Calculated properties

Au diffusion in the Cu bulk was studied in GGA-PBEsol (remark: the same calculation in r2SCAN missed its lab check), where its migration barrier of the pair of substitutional Au and a vacancy on Cu sites equals 0.83 eV.